Calculated properties

Calculations on Sr4AgAu2Bi (R-3m) with PET-OMat-S (machine-learned potential) yield a bulk modulus B of 25 GPa.
Calculations on NiWO4 (P2/c) (+4.5% uniaxial strain along [010]) with HSE06 hybrid DFT yield a d_max from O to its first coordination shell of 2.165 Å and a ⟨ε_⊥⟩ of -1.323 %.
With AM05, we obtain for LuLiSSe (C2/m) a calculated minimum direct band gap of 1.765 eV.
With PET-OMat-S (machine-learned potential), we obtain for Au8Zn2Al (C2/m) a mean atomic volume of 17.2 Å³/atom.
Calculations on Mg2RhAu3Zn10 (Cm) with r2SCAN meta-GGA yield a mean density of states in a window of roughly ±0.4 eV centred on E_F of 0.300 states/eV per atom.
Calculations on Ni5In2 (Cccm) ((001) biaxial strain, ε = -1.5%) with r2SCAN meta-GGA yield a mean atomic volume of 13.1 Å³/atom.
Calculations on Ru2NiSn (P4/mmm) with DFT-LDA yield a lowest optical-branch frequency at the BZ center (negative for an imaginary mode) of 56.50 cm^-1.
With vdW-DF2, we obtain for SiSb4Se7 (P-3m1) a mean atomic volume of 30.5 Å³/atom.
With PET-OMat-S (machine-learned potential), we obtain for Ba2LaCoO6 (Fm-3m) ((001) biaxial strain, ε = +1%) an energy difference ΔE with respect to the unstrained lattice of 1.336 meV/atom and a mean in-plane stress σ_∥ (positive = tensile) of 1.220 GPa.
With DFT (PBEsol), we obtain for PbMgSn2Te4 (Cmmm) a Voigt–Reuss–Hill shear modulus of 25.72 GPa, an E_VRH of 65.35 GPa, a ν_H of 0.270, a v_L (polycrystal) of 3.493 km/s, a polycrystalline transverse sound velocity of 1.959 km/s and a Debye temperature Θ_D from the average sound velocity of 208.2 K.
Calculations on AuRhGeS4 (Imma) with MACE-MPA-0 (machine-learned potential) yield a mean atomic volume of 19.3 Å³/atom.
Calculations on SrNiGe2 (Cmcm) with PET-OMat-S (machine-learned potential) yield a mean atomic volume of 20.2 Å³/atom.
With SevenNet-l3i5 (machine-learned potential), we obtain for CrSbS2 (C2/m) a mean atomic volume of 20.5 Å³/atom.
With rigid-ion Morse (force field), we obtain for ordered Ba0.5Sr0.5Cr2O4 (P-31m) (remark: doubtful: it relaxed to a cell whose proportions differ from the given one's by over 8%) a Voigt–Reuss–Hill shear modulus of 25.45 GPa, an E_VRH of 69.75 GPa, a C11 of 142.2 GPa, a C12 of 108.4 GPa, a C13 of 62.92 GPa and a C33 of 97.22 GPa.
Calculations on B2 TaRu (Pm-3m) with HSE06 hybrid DFT (remark: doubtful: it includes the strain energy of another functional's geometry) yield a formation energy of -0.40 eV atom⁻¹.
Calculations on Co2GaGe (Fm-3m) (constrained to the Co2AlGe lattice) with BEEF-vdW yield a C12 of 146.6 GPa, a C44 of 59.60 GPa, a highest spin moment of any atom of 0.655 μ_B, a ν_H of 0.356, a v_L (polycrystal) of 5.397 km/s and a polycrystalline transverse sound velocity of 2.553 km/s.
With r2SCAN meta-GGA, we obtain for Sc4ZnCuGa2 (P4/mmm) a formation energy of -0.54 eV atom⁻¹.
With r2SCAN meta-GGA, we obtain for Sr2AuGa (Amm2) a crystallographic density D_x of 6.003 g cm⁻³, a ⟨d_NN⟩ of 2.935 Å, a unit-cell parameter a of 4.603 Å, a lattice parameter b of 4.775 Å, a unit cell dimension c of 11.12 Å and a mean bond length between the Ga site and its 2 nearest neighbours of 2.609 Å.
Calculations on Mn3Fe2Co2 (Cm) with PET-OMat-S (machine-learned potential) yield a mean atomic volume of 11.2 Å³/atom.
Calculations on CdSc2SnO6 (R3) with DD-RSH-CAM yield a calculated minimum direct band gap of 5.272 eV.
Calculations on BiInSe3 (R3m) with r2SCAN+D4 (remark: doubtful) yield an average electron effective mass of 0.19 m_e.
With HSE06 hybrid DFT, we obtain for LaTeSe2O (P4/nmm) (+1.5% biaxial strain in the (001) plane) a calculated electronic band gap of 0.00 eV.
Calculations on C10H14O4Pt (P-1) (biaxially strained by +1% in the (001) plane, cell otherwise fixed) with HSE06 hybrid DFT yield an average electron effective mass of 2.71 m_e.
With r2SCAN meta-GGA, we obtain for Cd3PbSe4 (Pm-3m) a ν_H of 0.298, a v_L (polycrystal) of 3.744 km/s, a polycrystalline transverse sound velocity of 2.007 km/s and a Debye temperature Θ_D from the average sound velocity of 229.3 K.
With MACE-MPA-0 (machine-learned potential), we obtain for Mn2FePb (P4/mmm) (remark: doubtful: it relaxed to a cell whose proportions differ from the given one's by over 8%) a C44 of 54.13 GPa, a ν_H of 0.275, a v_L (polycrystal) of 3.748 km/s, a polycrystalline transverse sound velocity of 2.088 km/s and a Debye temperature Θ_D from the average sound velocity of 276.4 K.
Calculations on SiTe (Cmc21) (under uniaxial strain of -0.75% in the [001] direction) with r2SCAN+rVV10 (remark: doubtful: two programs disagree under rev-vdW-DF2) yield a lattice parameter b of 14.74 Å.
Calculations on ScCu7O12 (Im-3) with HSE06 hybrid DFT (remark: doubtful: it includes the strain energy of another functional's geometry) yield a formation energy of -0.55 eV atom⁻¹.
Calculations on Ru2CoSn (F-43m) (constrained to the Fe2CoSn lattice) with MS1 yield a calculated electronic band gap of 0.00 eV.
Calculations on mu-Nb6Co7 (R-3m) (at 20 GPa) with r2SCAN meta-GGA (remark: doubtful: two programs disagree under PBEsol) yield a total magnetic moment per atom of 0.24 μ_B/atom.
Calculations on FeZn6 (Fm-3m) (nonmagnetic calculation) with MS-B86bl yield a mean density of states in a window of roughly ±0.4 eV centred on E_F of 0.441 states/eV per atom.
With HSE06 hybrid DFT, we obtain for Ni2AgCuAl6 (P3m1) a mean density of states in a window of roughly ±0.2 eV centred on E_F of 0.157 states/eV per atom.
With rVV10, we obtain for tetradymite-type Sb2SeTe2 (R-3m) a Voigt–Reuss–Hill shear modulus of 20.40 GPa, an E_VRH of 51.15 GPa, a C11 of 76.53 GPa, a C12 of 19.94 GPa, a C13 of 22.61 GPa and a C33 of 40.71 GPa.